{"formula": "PtGe2Te2I2Br2", "sg": "P-3m1", "xc": "HSE06", "calculated least direct gap [eV]": 1.17, "calculated band gap with spin-orbit coupling [eV]": 0.82}